Task: estimate the r2SCAN-D4//ωB97X-D3(BJ) result for Cl atom loss from gaseous RhHCl₂ to form RhHCl (remark: not checked against measurements; a ground state's spin is unsure).
Answer: bond dissociation energy at 0 K 3.37 eV

Task: estimate the r2SCAN+rVV10//rev-vdW-DF2 result for C₂H₄* → CH₂CH* + H* on Ru(101̄1) (remark: the same calculation in rev-vdW-DF2 missed its lab check).
Answer: intrinsic activation energy of the surface step, from the adsorbed reactant 0.35 eV and transition-state energy relative to the gas-phase reactant -1.56 eV

Task: estimate the r²SCAN result for Ga on In's site in zinc-blende InAs (space group F-43m) (neutral) (remark: the host's gap nearly or wholly closes in this functional).
Answer: spring constant along the Ga–As axis for each of the 4 nearest As atoms 4.5 eV/Å²

Task: estimate the r2SCAN-D4/SMD//B3LYP-D4 with no outer waters result for the aqueous half-reaction [AsO(OH)3] + 2 H⁺ + 2 e⁻ ⇌ [As(OH)3] + H2O (remark: the same calculation in ωB97M-V/SMD missed its lab check; the method's mean absolute error on like measurements is 0.26 V).
Answer: standard electrode potential vs SHE 0.55 V

Task: estimate the PBEsol result for the Ag_Ni defect in NiAl (space group Pm3̄m) (remark: not checked against measurements).
Answer: E_f − E_f,min for Ag sites, Ni-rich limit bounded by zero native defect formation energy 1.06 eV, E_f − E_f,min for Ag sites, Al-rich limit bounded by zero native defect formation energy 0.00 eV and defect formation energy relative to the lowest-energy Ag site, with chemical potentials halfway between their extremes 0.07 eV

Q: What does PBEsol give for polar orthorhombic Hf₀.₅Zr₀.₅O₂ (space group 29) with cation-site Mg at 3.12% and compensating O vacancies on 1.56% of the O sublattice ((111) film at +2% biaxial strain, one quasi-random Zr16Hf15MgO63 cell, uniform polarization reversal with oxygen crossing the cation planes, through Pbcm) (remark: the same calculation in r2SCAN+rVV10 missed its lab check; real films switch at far lower fields)?
A: The intrinsic Ec from the steepest slope of the path (forward) is 17.2 MV/cm and the Ec (intrinsic, max. path slope, backward) is 16.4 MV/cm.

Task: estimate the rev-vdW-DF2 result for SiH2 adsorbed on Si-terminated NbSi2(10-12).
Answer: shortest bond between an Si atom of the adsorbate and an Si atom of the surface 2.52 Å, d(Si_ads–Nb_surf), shortest 2.57 Å, d(H_ads–Nb_surf), shortest 1.92 Å and max. Si-H bond length (adsorbate) 1.72 Å

Task: estimate the transition-state theory on RPBE//r2SCAN+rVV10 result for the etch step (*O)3SiF + HCl(g) → (*O)2SiClF + *OH (HCl breaking the Si-O back bond) on SiO₂ (amorphous, free surface OH: 1.4 nm⁻²) (at the Si that starts bonded to F at 1.58, O at 1.62, O at 1.64 and O at 1.66 Å, whose 1.66 Å bond breaks, 1.45 nm² cell) (remark: r2SCAN+rVV10 missed its lab check on barriers; one patch of a glass that a learned potential made; one site of one small amorphous model; the surface is metastable, as it has a lower form).
Answer: log10(r/s⁻¹) for barrier crossing per vacant site from the gas at 1 Torr and 25 °C -20.9, log10(r/s⁻¹) for barrier crossing per vacant site from the gas at 1 Torr and 250 °C -10.9 and log10(r/s⁻¹) for barrier crossing per vacant site from the gas at 1 Torr and 600 °C -5.6

Task: estimate the RPBE//rev-vdW-DF2 result for the elementary step Ir(CH₂CCH₂)* → Ir* + CH₂CCH₂* on the Si termination of IrSi(011) (cell with b < a < c) (remark: this method puts whole depositions too far uphill).
Answer: surface reaction energy ΔE, each adsorbate in its own cell 0.63 eV

Task: estimate the dielectric-dependent range-separated hybrid r2SCAN result for C substitutional at the Se site of freestanding single-layer 1T-ZrSe₂ (remark: depends on the cell's size; one charge is never the lowest in HSE06 (negative U); such values missed their lab check).
Answer: (+/0) donor level above the valence band 0.42 eV, donor ionization energy (+/0) 1.40 eV, (+1/0) transition level referenced to vacuum -6.07 eV, acceptor ionization energy (0/−) 0.75 eV, (0/−) acceptor level below the conduction band 1.07 eV and (0/-1) transition level referenced to vacuum -5.74 eV

Q: What does PBE0-D3(BJ)//ωB97X-D3(BJ) give for the gas-phase dissociative electron attachment e⁻ + (COF)2 → FCO⁻ (much stretched) + FCO (parent molecule: oxalyl fluoride) (remark: not checked against measurements)?
A: The thermochemical reaction threshold ΔE(0 K) is 1.53 eV.

Q: What does binary-encounter-Bethe (BEB) theory on Hartree-Fock orbitals with an ωB97M-V threshold give for gaseous GeMe(OH)3 (name: trihydroxy(methyl)germane) (remark: not checked against measurements)?
A: The electron-impact total ionization cross section (TICS) at 12 eV is 0.0850 Å², the electron-impact total ionization cross section (TICS) at 15 eV is 0.533 Å², the electron-impact total ionization cross section (TICS) at 20 eV is 2.53 Å², the electron-impact total ionization cross section (TICS) at 30 eV is 6.03 Å², the electron-impact total ionization cross section (TICS) at 50 eV is 9.33 Å² and the electron-impact total ionization cross section (TICS) at 70 eV is 10.4 Å².